In2AsN (space group P4/mmm), at 2 GPa
functional: WC
density of states within about 0.2 eV of the Fermi level: 0.450 states/eV per atom
mean Fermi velocity: 5.429 10⁵ m/s

Ta<sub>2</sub>O<sub>5</sub> (tantalum(V) oxide) (space group Pmmn), +3% isotropic strain within the (001) plane
functional: r²SCAN
longest distance from O to its first shell of neighbours: 2.271 Å
strain normal to the (001) plane: -0.777 %

RhIrMnTa (space group Pmmm)
functional: HSE06
remark: doubtful: it relaxed to a cell whose proportions differ from the given one's by over 8%
computed band gap: 0.00 eV

PbPtSe (space group Pca2<sub>1</sub>)
functional: HSE06
computed band gap: 0.00 eV

AlAu<sub>2</sub>Pt (space group I-4m2)
functional: r²SCAN
volume: 16.0 Å³ per atom

ordered MgSe<sub>0.75</sub>Te<sub>0.25</sub> (space group R3m)
functional: PET-OMat-S (machine-learned potential)
lowest optical phonon at the zone centre (negative if imaginary): 32.46 cm⁻¹

PbSnIn<sub>2</sub> (space group I-4m2), [010] axis strained uniaxially by +2%
functional: LDA
remark: without LO-TO splitting
top optical phonon: 103 cm⁻¹

PdNi<sub>5</sub>Hf<sub>3</sub>Mg<sub>3</sub> (space group Cmm2)
functional: PBEsol
bulk modulus: 105 GPa

CaScTaCu2 (space group I-4m2, no. 119)
functional: HSE06
remark: doubtful: it relaxed to a cell whose proportions differ from the given one's by over 8%
density of states within about 0.2 eV of the Fermi level: 1.075 states/eV per atom

Al<sub>2</sub>B<sub>3</sub>N<sub>5</sub> (space group I-4m2), -2% isotropic strain within the (100) plane
functional: PBEsol
energy relative to the unstrained cell: 14.84 meV/atom
mean in-plane stress, positive in tension: -15.92 GPa

K2MgZnSTe2 (space group Cm)
functional: r²SCAN
computed band gap: 2.68 eV

monoclinic scandium(III) oxide
functional: HSE06+BSE
binding energy of the lowest direct exciton: 0.672 eV
energy of the lowest bright exciton: 5.006 eV
refractive index at 589 nm with excitons: 2.197
expt.: Sc2O3 (Ia-3): refractive index 1.88 (at 550 nm)

Be<sub>2</sub>HgCd<sub>2</sub>Se<sub>5</sub> (space group R3m)
functional: SevenNet-0+D3(BJ) (machine-learned potential)
bulk modulus: 59 GPa

cubic perovskite rubidium zinc fluoride (space group Pm-3m)
functional: PBEsol
remark: without LO-TO splitting
top optical phonon: 368 cm⁻¹

Eu3Bi2 (space group P-3m1)
functional: SevenNet-0 (machine-learned potential)
energy of formation: -0.89 eV per atom

Zn<sub>2</sub>Pt<sub>2</sub>ZrSr (space group P-3m1)
functional: HSE06
volume: 21.0 Å³ per atom

Pd3In (space group Pm-3m), +1.5% biaxial strain in the (111) plane
functional: MACE-MPA-0 (machine-learned potential)
lowest optical phonon at the zone centre (negative if imaginary): 93.96 cm⁻¹

In<sub>5</sub>AlAs<sub>3</sub>Bi<sub>3</sub> (space group P3m1), uniaxial [11-20] strain of -3%, laterally clamped
functional: LDA
computed band gap: 0.00 eV

PdZrGe (space group P-62m)
functional: MS-PBEl
volume: 17.0 Å³ per atom

Mg<sub>2</sub>SrSe<sub>3</sub> (space group Immm), fixed CaMg<sub>2</sub>Se<sub>3</sub> cell
functional: DD-r²SCANH
computed smallest direct gap: 3.693 eV

ordered Hf<sub>0.5</sub>Zr<sub>0.5</sub>O<sub>2</sub> (space group Cmmm)
functional: r²SCAN
density: 7.307 g/cm³
mean distance to the nearest neighbour: 2.085 Å
lattice constant a: 6.842 Å
lattice constant b: 6.858 Å
lattice constant c: 3.233 Å
mean distance from the Zr site to its 6 nearest neighbours: 2.104 Å

AlB<sub>2</sub>N<sub>3</sub> (space group P-4m2), +1.5% equibiaxial strain in (001), other strain components zero
functional: PET-OMAD-S (machine-learned potential)
energy relative to the unstrained cell: 6.901 meV/atom
mean in-plane stress, positive in tension: 9.904 GPa

HfS (hafnium monosulfide) (space group I4<sub>1</sub>md)
functional: PBEsol
remark: doubtful: the gap is so narrow that the bands may be crossed or inverted
computed smallest direct gap: 0.060 eV

La<sub>2</sub>O<sub>3</sub> (lanthanum(III) oxide) (space group R-3)
functional: AM05
energy relative to the P-3m1 structure: 98.81 meV/atom